First-principles data

| formula | case | theory | remark | incremental reaction energy per added molecule (2.43 → 3.04 nm⁻², negative if exothermic) [eV] | incremental reaction energy per added molecule (3.04 → 4.06 nm⁻², negative if exothermic) [eV] |
|---|---|---|---|---|---|
| bare GaN(10-10) | ordered monolayer of the amine C18H39N (R-NH2 → RNH2*, R = octadecyl) | BEEF-vdW on rev-vdW-DF2 geometries | not checked against measurements; a small difference, which magnifies errors; at one density or more, protons moved, so the layer isn't quite the equation's product | -3.1 | -2.0 |